Computed values

[r2SCAN+U] spinel CoFe2O4 (Fd-3m): m_net per magnetic atom (spins free to rotate) = 2.33 Bohr magnetons
[r2SCAN+rVV10] Mg10MnBi6Te2 (Pm): m_net per magnetic atom (spins free to rotate) = 0.00 Bohr magnetons
[r²SCAN] SrTiIrO6 (P312): m_net per magnetic atom (spins free to rotate) = 0.00 Bohr magnetons
[r2SCAN+U] Li2Mn2GeO5 (Cmc21): m_net per magnetic atom (spins free to rotate) = 0.00 Bohr magnetons